DFT results

We ran PBE on LuNbO4 (Cmmm, orthorhombic) and found that its conduction-band effective mass is 0.89 m0.

When RuIn3 (P42/mnm, tetragonal) (biaxially strained by +2.4% in the (001) plane) is calculated with MACE-MPA-0 (machine-learned potential), the atomic volume is 23.3 A^3/atom.

When a sheet of BiSbSe2Te is calculated with HSE06@PBE, the calculated energy band gap is 1.30 eV.

When KEuHfNbO6 (P4/nmm, tetragonal) is calculated with HSEsol, the net magnetic moment μ is 0.70 Bohr magnetons per atom.

We ran PBEsol on Ga3NPAs (P3m1, trigonal) (biaxially strained by -2.4% in the (11-20) plane) and found that its atomic volume is 17.7 A^3/atom.

When Ga (Cmce) (+2.4% biaxial strain in the (100) plane) is calculated with PBE+rVV10L, the density of states N(E) averaged over approximately E_F ± 0.2 eV is 0.218 states/eV per atom, the strain energy E_s is 4.356 meV atom⁻¹ and the mean in-plane stress σ_∥ (positive = tensile) is 1.626 GPa.

We ran LDA on YSc2AlN4 (Cm, monoclinic) ((100) biaxial strain, ε_∥ = +1.5%, ε_⊥ = 0) and found that its calculated smallest direct gap is 1.240 eV.

We ran SevenNet-0 (machine-learned potential) on BiSi3 (Im-3m) (-1% biaxial strain in the (001) plane) and found that its strain energy E_s is 2.504 meV atom⁻¹ and its mean in-plane stress σ_∥ (positive = tensile) is -1.960 GPa.

When Ru3NiGeSi3 (Pm, monoclinic) is calculated with PBEsol, the density of states N(E) averaged over approximately E_F ± 0.2 eV is 0.390 states/eV per atom.

When KBiTi2O6 (Fm-3m) is calculated with r2SCAN, the calculated energy band gap is 1.95 eV. As measured, K0.5Bi0.5TiO3 (alloy, P4mm) has an optical gap of 3.01 eV (ceramic, direct-gap Tauc plot, UV-visible Tauc plot).

When C5Si3 (P3m1) is calculated with PET-OMAD-S (machine-learned potential), the formation enthalpy is 0.42 eV atom⁻¹.

When Ti4Fe2O (C2/m, monoclinic) ((001) biaxial strain, ε_∥ = +1.5%, ε_⊥ = 0) is calculated with PBE (remark: doubtful), the density of states N(E) averaged over approximately E_F ± 0.2 eV is 0.955 states/eV per atom, the strain energy E_s is 6.141 meV atom⁻¹ and the mean in-plane stress σ_∥ (positive = tensile) is 4.858 GPa.

We ran PBEsol on Mn6SiSnC2 (P4/mmm, tetragonal) and found that its atomic volume is 10.8 A^3/atom.

When CuPt-ordered InGaP2 (R3m, rhombohedral) (1.5 GPa) is calculated with RPBE, the atomic volume is 23.8 A^3/atom.

When PbSb2Te4 (I-4m2, tetragonal) is calculated with PBE, the atomic volume is 35.2 A^3/atom.

When SiSSe (P3m1) is calculated with optB88-vdW, the bulk modulus B is 43 GPa.

We ran PBEsol on WTi3O8 (C222, orthorhombic) (biaxially strained by -1.5% in the (010) plane) and found that its atomic volume is 11.7 A^3/atom.

When Ba2TiSnO6 (Pmm2) is calculated with r2SCAN, the length of lattice vector a is 4.068 Å, the b-axis lattice constant is 8.096 Å, the lattice parameter c is 4.121 Å, the density is 6.573 g/cm³, the ⟨d_NN⟩ is 2.140 Å and the distance from titanium to the closest atom in its first coordination shell is 1.841 Å.

We ran PBE on VSi4C4Sn (Imm2) and found that its density of states N(E) averaged over approximately E_F ± 0.2 eV is 0.411 states/eV per atom, its spin polarization ratio near the Fermi energy is 26.51 % and its maximum spin magnetic moment on a single atom is 1.655 μ_B.

We ran PBEsol on IrPt3Ge2Si2 (Pm) and found that its density of states N(E) averaged over approximately E_F ± 0.2 eV is 0.271 states/eV per atom.

We ran PBEsol on PtNi3Ge4 (Pm, monoclinic) and found that its atomic volume is 13.9 A^3/atom.

When MnCoPtNi (Pmm2, orthorhombic) (biaxially strained by +0.5% in the (100) plane) is calculated with PBEsol, the density of states N(E) averaged over approximately E_F ± 0.2 eV is 1.097 states/eV per atom, the mean Fermi velocity ⟨v_F⟩ is 2.355 10⁵ m/s, the spin polarization ratio near the Fermi energy is -16.62 %, the maximum spin magnetic moment on a single atom is 3.223 μ_B, the strain energy E_s is 0.576 meV atom⁻¹ and the mean in-plane stress σ_∥ (positive = tensile) is 2.058 GPa.

When HfZrTi2Si4 (Pm, monoclinic) is calculated with SevenNet-l3i5 (machine-learned potential), the bulk modulus B is 146 GPa.

We ran PBEsol on 1T-RhTe2 (P-3m1) and found that its density of states N(E) averaged over approximately E_F ± 0.2 eV is 0.533 states/eV per atom and its mean Fermi velocity ⟨v_F⟩ is 6.608 10⁵ m/s.